Computed values

According to r²SCAN, LiZn2Al2AsS4 in C2 has a mean atomic volume of 20.3 Å³/atom.
According to r2SCAN+rVV10, Ba2MgSe3 in Pnma has a mean atomic volume of 30.6 Å³/atom.
At the HSE06 level, Ba8Al12O25 in P-43m shows a mean atomic volume of 18.4 Å³/atom.
At the r²SCAN level, Li12CuZn16Sb4S32 in P2 (spin-unpolarized) shows a mean atomic volume of 20.3 Å³/atom.
According to r²SCAN, Al2Cr3O12 in R-3 has a mean atomic volume of 13.9 Å³/atom.
At the r²SCAN level, LiSrCu7Mn3Ge4Se16 in P1 shows a mean atomic volume of 23.1 Å³/atom.
At the r2SCAN+rVV10 level, Sr2HgO3 in R-3m shows a mean atomic volume of 18.7 Å³/atom.
At the r2SCAN+rVV10 level, Ta2W3Re2Al2 in I4/mmm shows a mean atomic volume of 15.5 Å³/atom.
According to r2SCAN+rVV10, Sc4Cr5MoO24 in Cmm2 has a mean atomic volume of 13.4 Å³/atom.
According to r2SCAN+U, Ba4Ni3Cr(P2O7)4 in P1 has a mean atomic volume of 13.7 Å³/atom.
At the r²SCAN level, Ta3Mo2Ni4 in I4/mmm shows a mean atomic volume of 14.1 Å³/atom.
According to r²SCAN, LiHgCd3InTe2Se4 in P-421m has a mean atomic volume of 30.2 Å³/atom.
According to r²SCAN, HfNi4Cd in F-43m has a mean atomic volume of 13.1 Å³/atom.
According to r²SCAN, Cs2Cd2O3 in P21/m has a mean atomic volume of 22.0 Å³/atom.
According to r2SCAN+rVV10, Al15VTe8S16 in Pc has a mean atomic volume of 25.2 Å³/atom.
According to r²SCAN, Sc2HgB3 in R-3m has a mean atomic volume of 13.0 Å³/atom.
At the PBEsol level, W5As4 in I4/m shows a mean atomic volume of 16.6 Å³/atom.
At the HSE06+D3 level, InNHF in Pmn21 shows a mean atomic volume of 11.0 Å³/atom.
At the r²SCAN level, Zr2Co3Sn2 in P-4m2 shows a mean atomic volume of 17.0 Å³/atom.
At the r²SCAN level, Sn2Ge2O7 in P-1 shows a mean atomic volume of 13.6 Å³/atom.
At the B3LYP level, Zn8Be8Ge15RuN32 in P-4 shows a mean atomic volume of 10.5 Å³/atom.
According to r²SCAN, Li2As7Te12 in C2/m has a mean atomic volume of 27.7 Å³/atom.
At the r2SCAN+rVV10 level, LiNiVO4 in P4122 shows a mean atomic volume of 9.6 Å³/atom.
At the r²SCAN level, CsNaSr6Nb16O32 in Pm shows a mean atomic volume of 13.7 Å³/atom.
According to r2SCAN+rVV10, Li3W2N5 in Cmc21 has a mean atomic volume of 12.3 Å³/atom.
At the HSE06+D3 level, SbAsTe3 in C2/m shows a mean atomic volume of 28.7 Å³/atom.
According to r2SCAN+rVV10, Ga32As31 in P-43m has a mean atomic volume of 22.6 Å³/atom.
At the r2SCAN+rVV10 level, Rb3Al11O18 in P21/m shows a mean atomic volume of 11.9 Å³/atom.
At the r²SCAN level, MgPt2Ru2IrO12 in Cmmm shows a mean atomic volume of 10.6 Å³/atom.
According to r²SCAN, Ba3Ca3CuSb2 in P-62m has a mean atomic volume of 36.3 Å³/atom.
At the r²SCAN level, ordered MoSe0.25S1.75 in P63mc shows a mean atomic volume of 19.4 Å³/atom.
According to r²SCAN, Zn2In4Se7S in R3m has a mean atomic volume of 24.4 Å³/atom.